Computed values

| Compound | Symmetry | System | Method | Remark | Result |
|---|---|---|---|---|---|
| Au4ScCa3 | No. 123 | Ga(Au) center (14-fold site), on 1 of 16 sublattice sites | r²SCAN+SOC | doubtful: it includes the strain energy of another functional's geometry | substitution energy 0.75 eV |
| Ru4Al4NiCu | No. 83 | - | LDA | doubtful: it includes the strain energy of another functional's geometry | energy relative to the composition-weighted average of CuAl2Ru2 and NiAl2Ru2 in their P4/m forms -3.835 meV atom⁻¹ |
| In3AsSb2 | No. 8 | neutral Sb(i) center, 24-atom host supercell, chemical potentials taken from the elemental phases | vdW-DF2 | doubtful: it includes the strain energy of another functional's geometry | defect formation enthalpy ΔHf 3.69 eV |
| Ni3PtSc4 | No. 166 | (11-20) face, 8.9 Å slab | GGA-PBEsol | - | work function φ 3.58 eV |